Calculated properties

YBi7Ti6O24 (P1), gap: own, wavelength: 633, pitch: 285, height: 316 by r²SCAN, with independent particles → film's refractive index n at 633 nm 2.61, film's extinction coefficient k at 633 nm 0.00
tetragonal CaHgTi2O6 (P4_2/nmc), gap: G0W0, wavelength: 633, pitch: 285, height: 316 by r²SCAN with the gap of G0W0 from r²SCAN, with independent particles → film's refractive index n at 633 nm 2.47, film's extinction coefficient k at 633 nm 0.00